At the GGA-PBE level, a (112̄0) slab of InAgAu₃ (space group P3m1) (9.2 Å film) shows a surface energy γ of 0.6 J/m2.
At the rSCAN level, a two-dimensional crystal of BN (boron nitride) shows an electron affinity of 0.9 eV.
Measurements on the (111) surface of SrF2 (Fm-3m) find a surface energy of 0.43 J/m² (single crystal, (111) face, cleavage). At the WC level, a (111) slab of cubic strontium fluoride (space group Fm3̄m) (16.6 Å film) (remark: doubtful: it includes the strain energy of another functional's geometry) shows a surface energy γ of 0.4 J/m2.
At the GGA-PBE level, a (010) slab of ordered Sn₀.₅Si₀.₅O₂ (space group Cmmm) (9.8 Å film) shows an electron affinity of 5.7 eV.
At the GGA-PBE level, the (11-20) surface of ZrWC (space group P3m1) (7.8 Å film) shows an electronic density of states near the Fermi level (within about 0.2 eV) of 0.692 states/eV per atom.
At the PW91 level, TiNbN2 (space group P-6m2) shows a calculated band gap of 0.0 eV.
According to revPBE, a (100) slab of NiIrGe₂ (space group Pmn2₁) (7.3 Å film) has a workfunction of 4.3 eV.
At the RPBE level, a two-dimensional crystal of ordered In₀.₂₅Ga₀.₇₅S shows a calculated band gap of 2.4 eV.